r2SCAN+rVV10 gives a Ga atom (bonded to 3 Cl, and to Ni of the surface) of intact adsorbed GaCl3 on bare NiAl(110) (coverage 1.08 per nm²) (remark: at best metastable, as a reacted form is lower) a shortest bond length Ga-Cl of 2.14 Å, a longest bond length Ga-Cl of 2.40 Å, a bond length Ga-Ni (to the surface) of 2.28 Å and a height above the adsorbate-free surface's top heavy atom of 2.1 Å.